DFT results

| Compound | Space group | Method | Remark | Result |
|---|---|---|---|---|
| Sr2Zn5Al3 | P-4m2 | r2SCAN | - | colour CIELAB (L*) 81; colour CIELAB (a*) 4; colour CIELAB (b*) 0.00; colour CIELAB (C*) 4 |
| Mg2I3Br | C2/m | r²SCAN+rVV10 | - | electrons per atom (filled shells, I 5p) 5.6; band centre from the valence band top (filled shells, I 5p) -1.54 eV; electrons per atom (filled shells, Br 4p) 5.7; band centre from the valence band top (filled shells, Br 4p) -2.40 eV |
| ScRuIrAl | F-43m | r2SCAN | - | electrons per atom (filled shells, Al 3p) 2.1; band centre from the Fermi level (filled shells, Al 3p) -3.32 eV |
| Ti2VIr2CuAl2 | P-4m2 | r2SCAN | metallic, and in good metals electrons carry most of the heat | bulk over shear modulus 2.02; longitudinal sound speed 5.82 km/s; transverse sound speed 3.17 km/s; mean sound speed 3.54 km/s; Debye temperature 436 K; minimum lattice thermal conductivity 1.2 W/(m K) |
| Ca2Pt4Si3As | P-4m2 | r2SCAN | - | nearest neighbours (Pt–Si) 2.39 Å; nearest neighbours (Pt–As) 2.49 Å; nearest neighbours (Ca–Si) 3.22 Å |
| CaMn2O4 | Fddd | HSE06 | - | computed band gap 3.58 eV |
| BaNiFeF7 | Cc | r²SCAN+U | - | shear modulus 31.7 GPa; Young's modulus 81.8 GPa; Poisson ratio 0.29; density 4.87 g/cm³; hydrostatic bulk modulus 65.2 GPa; universal anisotropy index 0.46 |
| Rb3PaS4 | Cmmm | r2SCAN | - | r2SCAN gap without the coupling 1.78 eV |
| Nb6AlSn | Pm-3 | r2SCAN | - | net magnetic moment 0.17 μB per atom |
| LaTe2 | P4/nmm | r²SCAN+rVV10 | - | states at the Fermi level 0.19 per eV per atom |
| Sc2TaGe2 | P4/mbm | r2SCAN | - | states at Fermi level with spin-orbit coupling 0.35 per eV per atom |
| Sc8As3Se4S | R-3m | r2SCAN | - | electrons per atom (filled shells, Se 4p) 4.8; band centre from the Fermi level (filled shells, Se 4p) -4.89 eV; electrons per atom (filled shells, S 3p) 4.8; band centre from the Fermi level (filled shells, S 3p) -5.60 eV |